First-principles data

AgAlSTe [I212121] | LDA | E_form: -0.56 eV/atom
P2S2Se [No. 71] | PET-OMat-S (machine-learned potential) | E_form: 0.14 eV/atom
MgO [Fm-3m], +1.2% biaxial strain in the (110) plane | r²SCAN | ρ_calc: 3.557 g/cm^3 | mean nearest-neighbour distance: 2.106 Å | min. Mg–1NN distance: 2.106 Å | first-shell Mg bond distance (max.): 2.123 Å | lattice strain perpendicular to the (110) planes: -0.435 %; vs measured: unstrained MgO (periclase, Fm-3m): density 3.6 g/cm³ (298 K)
ZnMg3S3Se [No. 160], at the lattice parameters of CdMg3S3Se | PBEsol (remark: without LO-TO splitting) | highest optical phonon frequency at Γ: 363 cm-1
AgGa2Ge [No. 123] | PBEsol+D3(BJ) | E_form: 0.08 eV/atom
ZnAlBO4 [No. 82] | r2SCAN+D4 | mean high-frequency relative permittivity: 2.970 | long-wavelength index of refraction (isotropic average): 1.723 | refractive index difference ne − no: -0.005
ordered ZnS0.875Se0.125 [No. 156] | PBEsol | lowest q = 0 optical phonon frequency ν_opt (minus sign if imaginary): 31.08 cm-1 | mean κ_lat (T = 300 K): 19.01 W/(m K) | κph(300 K) perpendicular to the c axis: 20.84 W/(m K) | κL along the c axis at 300 K: 15.35 W/(m K) | mean phonon thermal conductivity κph at 300 K, excluding phonon-isotope scattering: 20.32 W/(m K)
CsCdInBr2Cl4 [No. 5] | r²SCAN | mean atomic volume: 35.6 Å³/atom
MgSe (magnesium selenide) [No. 136], (100) plane strained biaxially by +1.6%, remaining dimensions unchanged | r²SCAN | low-frequency dielectric constant: 6.7
Au4GaAl3 [P4/mmm] | MACE-MPA-0 (machine-learned potential) | E_form: -0.22 eV/atom
Ta3CuAl2 [Pm] | LDA (remark: doubtful: it includes the strain energy of another functional's geometry) | E_form: -0.01 eV/atom
PbHfSe3 [No. 2] | PBEsol (remark: doubtful: two programs disagree under PBEsol) | mean atomic volume: 27.0 Å³/atom